At the r²SCAN0 level, KLuW2O8 (potassium lutetium double tungstate) (space group No. 15) shows a maximum Gamma-point phonon wavenumber with the LO-TO correction of 989 1/cm. According to revPBE, 2H-tungsten(IV) selenide (space group No. 194) (remark: it relaxed far from the starting structure) has a maximum Gamma-point phonon wavenumber with the LO-TO correction of 296 1/cm. According to PBEsol, Na2Ti3O7 (disodium trititanate) (space group No. 11) has a maximum Gamma-point phonon wavenumber with the LO-TO correction of 935 1/cm. At the PBEsol, harmonic, on the crystal relaxed again in that level, Nd2Zr2O7 (neodymium zirconium oxide) (space group No. 227) shows a maximum Gamma-point phonon wavenumber with the LO-TO correction of 742 1/cm.